Relaxed structures from a DFT study of C on Si's site at the C core of the basal 90° Shockley partial in SiC (P63mc)

They can include metastable forms and reference structures, such as a clean host or a free molecule. Learned potentials proposed many of the starting structures, and made any amorphous part.

The defect in the dipole's cell (C449Si447, charge -2), relaxed in r2SCAN:
896
Lattice="19.5527 -20.1928 -1.5565 17.7566 20.1928 1.5522 0 0 12.3107" pbc="T T T"
C 17.572 -17.966 -0.019
Si 19.369 -17.346 -0.016
C 19.452 -15.45 -0.014
Si 15.938 -14.795 -0.014
Si 21.245 -14.83 -0.014
C 15.969 -12.905 -0.012
C 21.283 -12.924 -0.013
Si 14.205 -12.273 -0.012
Si 19.513 -12.29 -0.013
Si 24.858 -12.327 -0.016
C 14.205 -10.401 -0.012
C 19.521 -10.397 -0.011
C 24.868 -10.408 -0.011
Si 12.429 -9.785 -0.013
Si 17.743 -9.765 -0.01
Si 23.087 -9.763 -0.011
Si 28.433 -9.772 -0.011
C 12.414 -7.917 -0.017
C 17.722 -7.873 -0.009
C 23.077 -7.849 -0.008
C 28.442 -7.838 -0.006
Si 8.882 -7.324 -0.026
Si 14.17 -7.277 -0.008
Si 19.49 -7.242 -0.008
Si 24.859 -7.204 -0.007
Si 30.234 -7.212 -0.015
C 8.888 -5.478 -0.049
C 14.132 -5.403 -0.003
C 19.438 -5.351 -0.006
C 24.829 -5.29 -0.002
C 30.258 -5.293 -0.021
Si 10.644 -4.863 -0.019
Si 5.412 -4.792 -0.027
Si 15.871 -4.743 -0.004
Si 21.201 -4.708 -0.007
Si 32.079 -4.692 -0.013
Si 26.618 -4.622 0.032
C 10.671 -3.041 -0.017
C 5.481 -2.928 -0.029
C 15.772 -2.853 0.004
C 21.088 -2.812 -0.01
C 32.157 -2.786 -0.02
Si 3.783 -2.228 -0.012
Si 13.975 -2.245 0.001
Si 19.265 -2.197 -0.003
Si 24.641 -2.117 0.013
Si 30.371 -2.11 -0.031
C 13.734 -0.36 0.033
C 3.942 -0.341 -0.017
C 19.056 -0.312 0
C 35.995 -0.305 -0.013
Si 11.888 0.24 0.033
C 26.562 -2.686 0.091
Si 5.812 0.22 0.054
Si 27.166 0.538 0.37
C 8.116 -2.905 1.397
Si 25.077 0.536 1.404
C 20.225 -17.981 1.525
C 22.118 -15.469 1.525
C 16.803 -15.432 1.524
Si 23.924 -14.863 1.521
Si 18.584 -14.81 1.523
C 13.324 -12.881 1.527
C 18.622 -12.913 1.525
C 23.954 -12.945 1.524
Si 16.856 -12.281 1.525
Si 22.181 -12.302 1.525
C 11.548 -10.407 1.527
C 16.86 -10.398 1.527
C 22.192 -10.398 1.528
C 27.54 -10.418 1.527
Si 9.772 -9.794 1.525
Si 15.084 -9.773 1.528
Si 20.41 -9.764 1.528
Si 25.762 -9.764 1.528
C 9.765 -7.933 1.515
C 15.064 -7.892 1.528
C 20.393 -7.864 1.53
C 25.762 -7.838 1.531
Si 11.53 -7.317 1.525
Si 16.823 -7.254 1.53
Si 22.168 -7.229 1.53
Si 27.549 -7.195 1.536
C 11.512 -5.465 1.526
C 6.275 -5.422 1.512
C 16.774 -5.369 1.533
C 22.12 -5.333 1.532
C 27.555 -5.272 1.547
Si 8.047 -4.785 1.468
Si 13.231 -4.769 1.529
Si 18.525 -4.725 1.533
Si 23.892 -4.679 1.534
Si 29.383 -4.66 1.532
C 2.885 -2.864 1.532
C 13.153 -2.87 1.54
C 18.413 -2.832 1.535
C 23.776 -2.783 1.536
C 29.451 -2.761 1.532
Si 6.379 -2.253 1.496
Si 11.356 -2.28 1.518
Si 16.604 -2.213 1.542
Si 21.938 -2.175 1.534
Si 33.113 -2.175 1.523
C 1.324 -0.317 1.54
C 21.693 -0.292 1.531
C 33.35 -0.282 1.496
Si 3.147 0.288 1.543
Si 19.891 0.329 1.542
Si 35.153 0.334 1.518
Si 29.921 0.394 1.522
C 3.35 2.187 1.541
C 19.726 2.222 1.544
Si 10.775 2.717 1.55
Si 5.191 2.772 1.536
Si 16.149 2.819 1.549
Si 21.468 2.867 1.541
Si 31.854 2.894 1.541
C 10.689 4.633 1.547
C 5.25 4.685 1.537
C 16.07 4.712 1.546
C 21.397 4.752 1.546
C 31.918 4.78 1.541
Si 7.067 5.265 1.525
Si 12.467 5.3 1.547
Si 17.837 5.356 1.545
Si 28.424 5.462 1.547
C 7.081 7.206 1.536
C 12.444 7.217 1.546
C 17.8 7.252 1.545
C 23.12 7.287 1.548
C 28.425 7.325 1.543
Si 10.653 7.838 1.544
Si 16.014 7.869 1.545
Si 21.343 7.894 1.546
Si 26.651 7.924 1.549
C 10.658 9.763 1.545
C 16.008 9.764 1.545
C 21.331 9.77 1.544
C 26.644 9.782 1.541
Si 14.23 10.399 1.546
Si 19.561 10.401 1.543
Si 24.869 10.397 1.541
C 14.251 12.306 1.547
C 19.573 12.289 1.543
C 24.868 12.261 1.535
Si 16.041 12.93 1.545
Si 21.351 12.91 1.539
C 16.093 14.823 1.546
C 21.388 14.784 1.538
Si 17.893 15.452 1.544
C 17.997 17.346 1.546
Si 16.252 17.993 1.546
Si 27.659 -2.095 1.607
C 6.434 -0.473 1.554
C 10.993 -0.335 1.558
C 16.382 -0.328 1.556
Si 14.543 0.283 1.577
C 9.078 1.873 1.577
C 14.381 2.179 1.556
C 30.078 2.288 1.556
C 24.909 2.388 1.552
Si 26.66 2.994 1.601
C 26.664 4.849 1.573
Si 23.147 5.409 1.552
C 28.15 -0.24 1.737
C 9.566 0.324 1.887
C 8.867 -0.394 2.81
Si 8.884 -7.311 3.046
C 8.888 -5.453 3.024
Si 8.918 -2.288 2.952
Si 24.682 -2.121 3.045
C 30.812 -0.25 3.013
C 24.41 -0.237 3.001
Si 5.789 0.225 3.049
Si 22.553 0.361 3.049
Si 32.557 0.36 3.048
Si 7.955 2.667 3.027
C 7.966 4.614 3.045
C 17.568 -17.964 3.06
Si 19.364 -17.343 3.061
C 19.449 -15.448 3.063
Si 15.948 -14.781 3.064
Si 21.243 -14.827 3.062
C 15.975 -12.897 3.066
C 21.282 -12.922 3.064
Si 14.207 -12.274 3.067
Si 19.512 -12.29 3.065
Si 24.857 -12.322 3.061
C 14.206 -10.403 3.067
C 19.52 -10.397 3.067
C 24.868 -10.405 3.066
Si 12.431 -9.789 3.065
Si 17.742 -9.766 3.067
Si 23.086 -9.762 3.067
Si 28.432 -9.769 3.068
C 12.419 -7.924 3.061
C 17.721 -7.874 3.068
C 23.077 -7.848 3.069
C 28.441 -7.836 3.076
Si 14.171 -7.276 3.063
Si 19.489 -7.242 3.069
Si 24.859 -7.205 3.07
Si 30.234 -7.211 3.077
C 14.132 -5.399 3.063
C 19.436 -5.353 3.071
C 24.832 -5.292 3.07
C 30.26 -5.293 3.084
Si 5.425 -4.78 3.057
Si 10.637 -4.831 3.053
Si 15.871 -4.741 3.071
Si 21.199 -4.709 3.071
Si 32.086 -4.7 3.072
Si 26.621 -4.625 3.076
C 10.632 -2.968 3.069
C 5.513 -2.915 3.061
C 15.768 -2.85 3.078
C 21.081 -2.816 3.071
C 32.177 -2.805 3.075
C 26.571 -2.691 3.079
Si 3.8 -2.228 3.068
Si 13.969 -2.24 3.085
Si 19.261 -2.198 3.074
Si 30.409 -2.114 3.068
C 13.681 -0.364 3.132
C 3.947 -0.339 3.108
C 19.044 -0.314 3.072
C 35.986 -0.302 3.068
Si 0.495 0.318 3.082
Si 17.238 0.311 3.083
C 6.075 2.133 3.067
C 11.684 2.122 3.121
C 17.072 2.205 3.084
C 22.355 2.248 3.082
C 32.705 2.255 3.073
C 27.523 2.378 3.148
Si 2.49 2.822 3.082
Si 13.459 2.777 3.105
Si 18.824 2.844 3.08
Si 24.069 2.933 3.102
Si 34.482 2.87 3.071
Si 29.273 3 3.091
C 13.382 4.679 3.089
C 18.743 4.732 3.083
C 24.031 4.804 3.101
C 29.298 4.852 3.082
Si 9.762 5.26 3.077
Si 15.157 5.333 3.086
Si 20.501 5.377 3.084
Si 31.068 5.438 3.08
Si 25.782 5.45 3.107
C 9.76 7.197 3.083
C 15.124 7.238 3.085
C 20.465 7.266 3.084
C 25.77 7.315 3.092
Si 7.98 7.846 3.076
Si 13.333 7.854 3.085
Si 18.685 7.882 3.083
Si 23.995 7.913 3.086
Si 29.309 7.925 3.082
C 13.332 9.764 3.085
C 18.674 9.768 3.082
C 23.986 9.777 3.08
Si 11.553 10.412 3.084
Si 16.901 10.401 3.083
Si 22.217 10.405 3.08
C 11.568 12.339 3.086
C 16.92 12.298 3.083
C 22.226 12.285 3.078
Si 13.366 12.948 3.084
Si 18.704 12.924 3.082
Si 24.003 12.903 3.071
C 13.409 14.849 3.084
C 18.754 14.811 3.082
Si 20.546 15.44 3.079
Si 15.221 15.466 3.084
C 15.321 17.364 3.083
Si 18.912 17.982 3.086
Si 11.775 0.22 3.182
Si 27.871 0.565 3.442
Si 8.346 0.254 4.425
C 8.091 -2.962 4.512
Si 29.964 0.54 4.47
C 20.221 -17.977 4.599
Si 22.036 -17.362 4.601
C 22.116 -15.463 4.601
C 16.801 -15.434 4.602
Si 23.921 -14.856 4.598
Si 18.583 -14.81 4.603
C 13.321 -12.888 4.606
C 18.622 -12.912 4.604
C 23.954 -12.94 4.601
Si 16.856 -12.28 4.605
Si 22.18 -12.299 4.603
C 11.549 -10.407 4.604
C 16.859 -10.397 4.606
C 22.191 -10.396 4.605
C 27.538 -10.416 4.605
Si 9.772 -9.794 4.6
Si 15.083 -9.771 4.605
Si 20.41 -9.763 4.606
Si 25.761 -9.761 4.606
C 9.765 -7.933 4.586
C 15.063 -7.888 4.604
C 20.394 -7.861 4.607
C 25.76 -7.834 4.61
Si 11.531 -7.317 4.594
Si 16.823 -7.254 4.607
Si 22.17 -7.226 4.608
Si 27.544 -7.185 4.615
C 11.517 -5.462 4.591
C 6.271 -5.441 4.592
C 16.773 -5.37 4.609
C 22.127 -5.327 4.609
C 27.533 -5.248 4.626
Si 8.037 -4.827 4.561
Si 13.25 -4.792 4.609
Si 18.525 -4.726 4.61
Si 23.903 -4.671 4.608
Si 29.337 -4.609 4.609
C 2.89 -2.861 4.609
C 13.195 -2.914 4.623
C 18.413 -2.833 4.613
C 23.81 -2.768 4.599
C 29.333 -2.634 4.604
Si 11.423 -2.364 4.639
Si 6.396 -2.275 4.591
Si 16.608 -2.216 4.616
Si 21.95 -2.173 4.603
Si 33.123 -2.176 4.605
C 1.336 -0.315 4.631
C 16.402 -0.33 4.622
C 21.694 -0.293 4.579
C 33.35 -0.283 4.602
Si 3.164 0.297 4.646
Si 14.582 0.285 4.636
Si 19.891 0.328 4.6
Si 35.151 0.336 4.61
Si 25.116 0.387 4.6
C 8.798 2.11 4.587
C 3.36 2.191 4.627
C 14.408 2.18 4.633
C 19.722 2.221 4.617
C 24.956 2.286 4.633
C 30.136 2.391 4.619
Si 10.685 2.682 4.628
Si 5.206 2.772 4.618
Si 16.164 2.823 4.626
Si 21.462 2.867 4.618
Si 31.888 2.937 4.614
C 10.661 4.62 4.627
C 5.255 4.685 4.618
C 16.076 4.715 4.624
C 21.395 4.753 4.622
C 26.661 4.835 4.649
C 31.938 4.809 4.616
Si 7.067 5.278 4.601
Si 12.454 5.291 4.625
Si 17.841 5.358 4.622
Si 23.141 5.422 4.628
Si 28.424 5.451 4.63
C 7.082 7.213 4.612
C 12.438 7.214 4.624
C 17.802 7.253 4.622
C 23.116 7.295 4.625
C 28.425 7.319 4.623
Si 10.653 7.846 4.621
Si 16.015 7.87 4.622
Si 21.342 7.899 4.622
Si 26.651 7.923 4.627
C 10.658 9.768 4.622
C 16.008 9.766 4.622
C 21.331 9.775 4.619
C 26.644 9.782 4.617
Si 14.23 10.402 4.622
Si 19.561 10.404 4.62
Si 24.871 10.402 4.616
C 14.251 12.31 4.623
C 19.576 12.293 4.62
C 24.872 12.27 4.61
Si 16.042 12.931 4.622
Si 21.356 12.915 4.616
C 16.094 14.824 4.622
C 21.398 14.791 4.615
Si 17.894 15.454 4.621
C 17.997 17.35 4.625
Si 16.25 17.994 4.623
Si 27.378 -2.066 4.673
C 6.587 -0.386 4.652
Si 26.666 2.975 4.675
C 11.022 -0.535 4.849
C 26.891 -0.234 4.799
C 9.49 -0.537 5.607
Si 8.978 -2.368 6.026
C 17.569 -17.964 6.134
Si 19.364 -17.342 6.137
C 19.451 -15.447 6.14
Si 15.938 -14.795 6.141
Si 21.243 -14.825 6.141
C 15.969 -12.905 6.143
C 21.283 -12.92 6.142
Si 14.205 -12.273 6.143
Si 19.513 -12.289 6.143
Si 24.853 -12.317 6.142
C 14.205 -10.402 6.143
C 19.521 -10.396 6.144
C 24.865 -10.402 6.145
Si 12.429 -9.787 6.143
Si 17.743 -9.765 6.144
Si 23.085 -9.76 6.145
Si 28.432 -9.771 6.146
C 12.415 -7.919 6.139
C 17.722 -7.873 6.145
C 23.076 -7.847 6.147
C 28.441 -7.837 6.15
Si 8.883 -7.33 6.125
Si 14.171 -7.279 6.145
Si 19.49 -7.242 6.147
Si 24.858 -7.203 6.149
Si 30.233 -7.212 6.141
C 8.891 -5.484 6.103
C 19.439 -5.352 6.148
C 30.258 -5.293 6.135
Si 10.648 -4.879 6.143
Si 5.421 -4.795 6.129
Si 21.202 -4.708 6.147
Si 32.079 -4.693 6.142
C 5.501 -2.917 6.125
C 21.089 -2.812 6.144
C 32.156 -2.786 6.135
Si 19.267 -2.198 6.149
Si 30.37 -2.11 6.124
C 24.231 -0.262 6.104
C 35.994 -0.304 6.142
C 30.632 -0.217 6.076
Si 22.487 0.351 6.13
Si 32.487 0.371 6.119
Si 7.951 2.737 6.137
C 14.135 -5.405 6.15
C 24.829 -5.289 6.153
Si 15.876 -4.746 6.151
Si 26.618 -4.622 6.187
C 10.663 -3.053 6.155
C 15.783 -2.857 6.159
C 26.562 -2.686 6.247
Si 13.994 -2.252 6.165
Si 3.797 -2.234 6.151
Si 24.641 -2.117 6.168
C 13.791 -0.364 6.186
C 4.028 -0.341 6.201
C 19.06 -0.312 6.151
Si 5.902 0.241 6.238
Si 11.986 0.221 6.234
Si 0.486 0.322 6.155
Si 17.244 0.311 6.162
C 6.091 2.146 6.181
C 11.698 2.121 6.16
C 17.075 2.205 6.165
C 22.345 2.247 6.153
C 32.692 2.257 6.151
C 27.511 2.355 6.226
Si 13.468 2.79 6.162
Si 18.827 2.842 6.161
Si 24.064 2.937 6.155
Si 29.265 2.948 6.174
Si 34.477 2.868 6.152
C 7.956 4.656 6.152
C 13.387 4.688 6.163
C 18.744 4.731 6.161
C 24.028 4.805 6.159
C 29.291 4.821 6.167
Si 9.761 5.279 6.16
Si 15.162 5.337 6.161
Si 20.502 5.377 6.161
Si 25.782 5.448 6.181
Si 31.061 5.427 6.158
C 9.761 7.21 6.16
C 15.127 7.24 6.161
C 20.466 7.266 6.161
C 25.77 7.314 6.167
Si 7.978 7.853 6.156
Si 13.335 7.857 6.16
Si 18.685 7.882 6.161
Si 23.995 7.913 6.163
Si 29.309 7.926 6.159
C 13.335 9.764 6.161
C 18.675 9.768 6.159
C 23.986 9.778 6.156
Si 11.555 10.409 6.162
Si 16.901 10.401 6.161
Si 22.216 10.403 6.157
C 11.573 12.328 6.165
C 16.92 12.299 6.161
C 22.224 12.281 6.155
Si 13.369 12.945 6.164
Si 18.705 12.924 6.158
Si 24 12.89 6.15
C 13.415 14.845 6.165
C 18.755 14.812 6.158
Si 20.548 15.441 6.155
Si 15.224 15.465 6.162
C 15.327 17.363 6.163
Si 18.914 17.983 6.165
Si 27.166 0.538 6.526
Si 9.412 0.214 7.385
Si 8.042 -4.835 7.634
C 8.101 -2.991 7.58
C 33.345 -0.282 7.649
Si 25.076 0.536 7.559
C 8.981 2.115 7.604
C 20.218 -17.978 7.676
Si 22.033 -17.363 7.68
C 22.116 -15.463 7.68
C 16.803 -15.432 7.679
Si 23.922 -14.858 7.681
Si 18.584 -14.81 7.679
C 13.325 -12.882 7.683
C 18.622 -12.912 7.681
C 23.954 -12.942 7.682
Si 16.857 -12.281 7.681
Si 22.18 -12.3 7.682
C 11.549 -10.409 7.683
C 16.86 -10.398 7.682
C 22.192 -10.397 7.684
C 27.539 -10.419 7.686
Si 9.772 -9.798 7.68
Si 15.084 -9.775 7.683
Si 20.409 -9.764 7.684
Si 25.761 -9.764 7.685
C 9.765 -7.938 7.669
C 15.066 -7.895 7.682
C 20.392 -7.863 7.686
C 25.762 -7.838 7.687
Si 11.53 -7.32 7.683
Si 16.824 -7.256 7.685
Si 22.168 -7.229 7.686
Si 27.548 -7.195 7.693
C 11.514 -5.469 7.687
C 6.265 -5.443 7.669
C 16.778 -5.372 7.688
C 22.12 -5.333 7.688
C 27.555 -5.272 7.703
Si 13.242 -4.785 7.689
Si 18.529 -4.726 7.688
Si 23.892 -4.679 7.69
Si 29.382 -4.66 7.688
C 2.881 -2.869 7.681
C 13.179 -2.897 7.701
C 18.421 -2.834 7.69
C 23.776 -2.783 7.692
C 29.45 -2.761 7.687
Si 6.389 -2.352 7.676
Si 11.397 -2.318 7.697
Si 16.618 -2.216 7.697
Si 21.938 -2.176 7.689
Si 33.111 -2.175 7.677
C 1.324 -0.316 7.691
C 16.409 -0.331 7.709
C 21.692 -0.293 7.687
Si 3.139 0.3 7.701
Si 14.591 0.285 7.734
Si 19.891 0.328 7.697
Si 35.146 0.336 7.669
Si 29.92 0.394 7.677
C 3.343 2.195 7.696
C 14.393 2.18 7.71
C 19.727 2.221 7.699
C 30.078 2.288 7.712
C 24.909 2.388 7.707
Si 5.18 2.789 7.697
Si 10.761 2.757 7.689
Si 16.157 2.822 7.704
Si 21.468 2.867 7.696
Si 31.854 2.894 7.696
C 5.246 4.696 7.695
C 10.695 4.664 7.698
C 16.073 4.714 7.701
C 21.398 4.752 7.701
C 26.664 4.849 7.728
C 31.918 4.78 7.696
Si 7.055 5.302 7.686
Si 12.472 5.314 7.702
Si 17.84 5.357 7.7
Si 23.147 5.409 7.707
Si 28.424 5.462 7.702
C 7.077 7.227 7.696
C 12.447 7.227 7.701
C 17.801 7.253 7.699
C 23.12 7.287 7.702
C 28.425 7.325 7.698
Si 10.655 7.848 7.701
Si 16.014 7.87 7.7
Si 21.344 7.894 7.699
Si 26.651 7.924 7.703
C 10.658 9.769 7.702
C 16.008 9.765 7.7
C 21.332 9.771 7.696
C 26.644 9.782 7.694
Si 14.23 10.4 7.701
Si 19.561 10.402 7.698
Si 24.869 10.397 7.695
C 14.251 12.307 7.702
C 19.575 12.291 7.697
C 24.869 12.261 7.689
Si 16.042 12.93 7.7
Si 21.354 12.91 7.694
C 16.094 14.823 7.7
C 21.395 14.787 7.692
Si 17.893 15.452 7.698
C 17.997 17.346 7.7
Si 16.252 17.994 7.7
Si 27.659 -2.095 7.762
C 6.695 -0.504 7.842
C 11.168 -0.425 7.76
Si 26.66 2.994 7.757
C 28.15 -0.24 7.892
C 8.172 -0.473 8.548
C 17.567 -17.965 9.215
Si 19.363 -17.344 9.217
C 19.449 -15.449 9.218
Si 15.948 -14.782 9.22
Si 21.242 -14.827 9.22
C 15.976 -12.897 9.221
C 21.281 -12.922 9.22
Si 14.208 -12.275 9.223
Si 19.512 -12.29 9.221
Si 24.861 -12.331 9.221
C 14.207 -10.404 9.223
C 19.521 -10.397 9.223
C 24.87 -10.41 9.223
Si 12.431 -9.79 9.221
Si 17.742 -9.767 9.223
Si 23.088 -9.764 9.223
Si 28.433 -9.771 9.226
C 12.419 -7.926 9.218
C 17.721 -7.875 9.225
C 23.078 -7.85 9.225
C 28.441 -7.838 9.232
Si 8.882 -7.328 9.205
Si 14.173 -7.282 9.22
Si 19.489 -7.243 9.225
Si 24.859 -7.206 9.226
Si 30.234 -7.212 9.233
C 8.88 -5.481 9.186
C 14.14 -5.411 9.22
C 19.437 -5.353 9.228
C 24.832 -5.293 9.226
C 30.26 -5.293 9.239
Si 5.412 -4.808 9.216
Si 10.616 -4.824 9.208
Si 15.876 -4.746 9.227
Si 21.2 -4.71 9.227
Si 32.086 -4.7 9.228
Si 26.621 -4.625 9.232
C 10.591 -2.961 9.21
C 5.485 -2.936 9.214
C 15.785 -2.855 9.232
C 21.082 -2.817 9.228
C 32.176 -2.805 9.23
C 26.57 -2.691 9.234
Si 3.779 -2.246 9.221
Si 8.846 -2.242 9.195
Si 13.992 -2.25 9.242
Si 19.264 -2.199 9.232
Si 24.682 -2.121 9.2
Si 30.409 -2.114 9.223
C 3.943 -0.349 9.239
C 19.047 -0.315 9.231
C 30.811 -0.25 9.168
C 35.975 -0.303 9.216
C 24.409 -0.237 9.156
Si 0.476 0.321 9.227
Si 17.243 0.31 9.246
Si 22.552 0.36 9.205
Si 32.556 0.36 9.203
C 6.062 2.127 9.217
C 11.679 2.116 9.247
C 17.074 2.205 9.242
C 22.354 2.248 9.238
C 32.704 2.255 9.228
Si 7.945 2.697 9.162
Si 18.825 2.844 9.237
Si 34.481 2.87 9.226
Si 29.274 3 9.247
C 7.957 4.629 9.203
C 13.383 4.683 9.242
C 18.744 4.732 9.238
C 29.298 4.852 9.237
Si 9.76 5.267 9.233
Si 15.159 5.334 9.242
Si 20.501 5.377 9.239
Si 31.069 5.438 9.235
C 9.76 7.201 9.238
C 15.125 7.239 9.24
C 20.465 7.265 9.238
C 25.771 7.315 9.247
Si 7.978 7.845 9.24
Si 13.334 7.856 9.242
Si 18.685 7.881 9.238
Si 23.995 7.911 9.241
Si 29.309 7.923 9.238
C 13.333 9.765 9.241
C 18.674 9.767 9.237
C 23.985 9.774 9.234
Si 11.553 10.412 9.242
Si 16.9 10.4 9.238
Si 22.215 10.4 9.235
C 11.567 12.339 9.243
C 16.919 12.297 9.238
C 22.221 12.277 9.233
Si 13.366 12.948 9.24
Si 18.703 12.922 9.236
Si 23.997 12.886 9.228
C 13.408 14.848 9.239
C 18.752 14.808 9.235
Si 20.543 15.433 9.232
Si 15.22 15.465 9.238
C 15.319 17.363 9.236
Si 18.907 17.98 9.237
C 13.746 -0.364 9.28
Si 5.749 0.227 9.267
Si 11.887 0.203 9.318
C 27.523 2.378 9.303
Si 13.456 2.781 9.251
Si 24.069 2.932 9.257
C 24.031 4.803 9.256
Si 25.782 5.45 9.262
Si 27.871 0.565 9.598
Si 8.326 0.179 10.367
Si 29.964 0.54 10.626
C 9.765 -7.936 10.747
Si 11.527 -7.312 10.749
C 6.248 -5.472 10.749
C 11.512 -5.456 10.742
Si 8.01 -4.86 10.718
C 8.018 -3.038 10.681
C 21.694 -0.293 10.736
C 8.806 2.042 10.691
C 20.223 -17.981 10.754
C 22.117 -15.468 10.756
C 16.801 -15.435 10.758
Si 23.923 -14.864 10.756
Si 18.583 -14.812 10.759
C 13.321 -12.888 10.761
C 18.622 -12.914 10.76
C 23.953 -12.947 10.757
Si 16.856 -12.281 10.761
Si 22.181 -12.302 10.759
C 11.549 -10.408 10.76
C 16.86 -10.398 10.762
C 22.192 -10.399 10.761
C 27.54 -10.423 10.761
Si 9.772 -9.796 10.758
Si 15.084 -9.772 10.761
Si 20.411 -9.764 10.762
Si 25.763 -9.766 10.762
C 15.064 -7.89 10.762
C 20.394 -7.862 10.764
C 25.761 -7.837 10.765
Si 16.823 -7.254 10.764
Si 22.171 -7.227 10.764
Si 27.544 -7.186 10.771
C 16.774 -5.371 10.767
C 22.127 -5.328 10.765
C 27.533 -5.249 10.782
Si 13.253 -4.797 10.76
Si 18.526 -4.726 10.767
Si 23.903 -4.672 10.763
Si 29.337 -4.609 10.764
C 2.875 -2.869 10.759
C 13.21 -2.933 10.765
C 18.414 -2.834 10.771
C 23.81 -2.768 10.755
C 29.333 -2.633 10.759
Si 11.438 -2.364 10.757
Si 6.364 -2.303 10.759
Si 16.609 -2.216 10.776
Si 21.949 -2.173 10.76
Si 33.123 -2.176 10.76
Si 27.378 -2.066 10.829
C 6.567 -0.414 10.798
C 1.307 -0.317 10.763
C 16.402 -0.331 10.787
C 33.349 -0.283 10.758
Si 3.118 0.297 10.777
Si 14.581 0.285 10.806
Si 19.89 0.328 10.76
Si 35.15 0.335 10.765
Si 25.116 0.387 10.756
C 3.349 2.191 10.77
C 14.402 2.181 10.785
C 19.721 2.221 10.774
C 24.956 2.286 10.788
C 30.137 2.391 10.775
Si 10.681 2.662 10.763
Si 5.199 2.771 10.778
Si 16.16 2.822 10.781
Si 21.461 2.867 10.774
Si 31.888 2.937 10.77
Si 26.666 2.975 10.831
C 10.657 4.608 10.772
C 5.254 4.68 10.773
C 16.075 4.714 10.779
C 21.395 4.753 10.777
C 26.661 4.835 10.804
C 31.938 4.809 10.772
Si 7.076 5.241 10.776
Si 12.45 5.286 10.778
Si 17.841 5.357 10.778
Si 23.141 5.421 10.783
Si 28.424 5.451 10.786
C 7.087 7.192 10.779
C 12.437 7.21 10.778
C 17.802 7.253 10.777
C 23.116 7.294 10.78
C 28.425 7.317 10.779
Si 10.651 7.84 10.779
Si 16.015 7.87 10.778
Si 21.341 7.896 10.777
Si 26.652 7.922 10.783
C 10.657 9.764 10.78
C 16.008 9.765 10.777
C 21.329 9.77 10.774
C 26.645 9.779 10.773
Si 14.23 10.401 10.779
Si 19.559 10.401 10.776
Si 24.869 10.394 10.772
C 14.25 12.309 10.779
C 19.571 12.288 10.775
C 24.868 12.257 10.766
Si 16.041 12.93 10.777
Si 21.349 12.905 10.772
C 16.092 14.823 10.776
C 21.386 14.78 10.77
Si 17.891 15.451 10.775
C 17.992 17.347 10.774
Si 16.245 17.994 10.775
C 11.105 -0.541 10.866
C 26.891 -0.234 10.954
C 9.598 -0.84 11.062
Si 9.006 -2.301 12.07
C 30.634 -0.217 12.232
C 24.232 -0.262 12.26
Si 0.487 0.318 12.31
Si 17.236 0.311 12.325
Si 22.488 0.351 12.286
Si 32.49 0.37 12.276
C 6.072 2.119 12.319
C 11.687 2.133 12.302
C 17.07 2.204 12.322
C 22.346 2.247 12.308
C 32.693 2.256 12.307
Si 7.971 2.548 12.314
Si 2.486 2.824 12.313
Si 13.458 2.786 12.313
Si 18.824 2.841 12.317
Si 24.064 2.937 12.311
Si 29.265 2.948 12.33
Si 34.478 2.866 12.309
C 7.979 4.554 12.328
C 13.384 4.684 12.317
C 18.743 4.73 12.317
C 24.028 4.805 12.315
C 29.291 4.821 12.323
Si 9.76 5.242 12.317
Si 15.158 5.335 12.316
Si 20.501 5.376 12.317
Si 25.782 5.447 12.336
Si 31.062 5.427 12.313
C 9.759 7.188 12.317
C 15.125 7.239 12.316
C 20.466 7.265 12.317
C 25.77 7.313 12.323
Si 7.981 7.841 12.314
Si 13.333 7.851 12.316
Si 18.685 7.881 12.317
Si 23.995 7.911 12.319
Si 29.309 7.925 12.315
C 13.334 9.76 12.316
C 18.674 9.766 12.316
C 23.985 9.775 12.314
Si 11.555 10.406 12.318
Si 16.9 10.4 12.316
Si 22.212 10.396 12.313
C 11.573 12.327 12.32
C 16.918 12.297 12.316
C 22.215 12.269 12.311
Si 13.369 12.945 12.32
Si 18.702 12.922 12.314
Si 23.989 12.873 12.306
C 13.414 14.845 12.321
C 18.75 14.808 12.313
Si 20.54 15.435 12.311
Si 15.224 15.465 12.318
C 15.327 17.362 12.318
Si 18.903 17.98 12.315
C 27.512 2.355 12.382
